Task: estimate the rev-vdW-DF2 result for MoH2Cp2 adsorbed on Si-terminated Mo3Si(110) (remark: this method missed its lab check).
Answer: energy of adsorption (negative = exothermic) -1.43 eV and formation energy w.r.t. Mo(s) + CH4(g) + H2(g) 10.36 eV

Q: What does DFT (LDA) give for ZrO2:Lu (Pca2₁, 6.25% cation-site substitution, 1.56% of O sites vacant for charge balance) ((001)-oriented film, ε = +2% (biaxial), one Zr30Lu2O63 special quasirandom structure, monodomain, x1 along the long cell axis, x3 along P referenced to fluorite) (remark: not checked against measurements)?
A: The stress-form piezoelectric constant (e33) is -2.08 C/m², the stress-form piezoelectric constant (e31) is -1.83 C/m², the stress-form piezoelectric constant (e32) is -1.70 C/m², the stress-form piezoelectric constant (e15) is -0.35 C/m² and the stress-form piezoelectric constant (e24) is 0.61 C/m².

Q: What does DFT-r2SCAN give for B bound to a monovacancy in copper (Fm-3m) (B coordinated by 12 Cu, vacancy formation energy included, relative to α-rhombohedral boron) (remark: not checked against measurements)?
A: The E_sol (no ZPE) is 1.80 eV.

Q: What does LAK with a full core hole on r²SCAN geometries give for an O atom (neighbours In at 2.10 Å (which has 5 O), In at 2.21 Å (6 O), In at 2.21 Å (6 O); 2.48 Å from the defect) at an O vacancy (charge +2; the missing O was bonded to 3 In; nearest metals In at 2.5 Å, In at 2.7 Å, In at 2.8 Å, In at 2.9 Å and In at 3.6 Å) in amorphous In2O3 (remark: such values missed their lab check; a learned potential made the glass)?
A: The O K-edge absorption onset shift relative to the same atom without the defect is -0.58 eV and the defect-induced shift of the same atom's O K-edge absorption centroid is -0.27 eV.

Q: What does LAK on r²SCAN geometries give for a Ga atom (bonded to 6 O at 1.88 to 2.34 Å) in a-InGaZnO4 model prepared by cooling at 270 K/ps (melt-quench model no. 4, without defects) (remark: such values missed their lab check; a learned potential made the glass; the sign means little, as η is near 1)?
A: The C_Q(⁷¹Ga) is 24.8 MHz.

Q: What does B2GP-PLYP-D3(BJ)//ωB97X-D3(BJ) give for the gas-phase dissociative ionization e⁻ + SnCl3(OMe) → SnCl3 + OCH3⁺ (rearranged) + 2 e⁻ (remark: not checked against measurements)?
A: The minimum energy thermochemically required for the reaction at 0 K is 10.25 eV.

Q: What does RPBE-D3//r²SCAN+rVV10 give for SiMe3(NHSiMe3) adsorbed on Si(100)-(2×1), with one NH2 and one H on each dimer, and every NH2 on the same side of the row (coverage 0.85 × 10¹⁴ cm⁻², molecular state) (remark: not checked against measurements)?
A: The adsorption energy, defined as E(adsorbate/surface) − E(surface) − E(free adsorbate) is -0.67 eV.

Task: estimate the r²SCAN-D4//ωB97X-D3(BJ) result for gaseous Ni(CO)3(SMe2) (name: tricarbonyl(dimethyl sulfide)nickel) (remark: not checked against measurements).
Answer: vertical electron detachment energy of the weakly bound anionic fragment complex 1.68 eV